Simulation summary

We ran DFT-r2SCAN on a (211)-oriented surface of NiPt8 in No. 139 and found that its electron work function is 5.16 eV.
When the (21-31) surface of Th2TiAl3 in R-3m is calculated with DFT-r2SCAN, the electron work function is 3.44 eV.
When a (100)-oriented surface of LaMg2Ni in No. 63 (no spin) is calculated with r²SCAN+rVV10, the electron work function is 3.22 eV.
We ran DFT-r2SCAN on a (02-27)-oriented surface of Fe6Co in No. 166 and found that its electron work function is 3.73 eV.
When a (112)-oriented surface of Pt5AgSi in No. 123 is calculated with DFT-r2SCAN, the electron work function is 5.33 eV.
When a (130)-oriented surface of Zr3ZnN in No. 63 is calculated with DFT-r2SCAN, the electron work function is 3.71 eV.
We ran DFT-PBEsol on a (11-20)-oriented surface of HfZr5N6 in No. 193 and found that its electron work function is 3.14 eV.
We ran DFT-r2SCAN on a (101)-oriented surface of HfTiRu2 in No. 123 and found that its electron work function is 3.85 eV.
When a (001)-oriented surface of NiCuAl in No. 63 (no spin) is calculated with DFT-r2SCAN, the electron work function is 4.78 eV.
We ran DFT-r2SCAN on a (321)-oriented surface of Zr4TaAl3 in No. 140 and found that its electron work function is 3.95 eV.
When a (301)-oriented surface of V-phase Ti4Ni4Si7 (no spin) is calculated with DFT-r2SCAN, the electron work function is 4.70 eV.
When a (102)-oriented surface of CaRhBi2 in No. 129 is calculated with DFT-r2SCAN, the electron work function is 3.98 eV.